TaW3C2N2 in P3m1
functional: PBEsol
phonon-limited resistivity at 300 K: 48.5 μΩ cm

Ir3PtGe4 in P4/mmm
functional: PET-OMAD-S (machine-learned potential)
bulk modulus: 188 GPa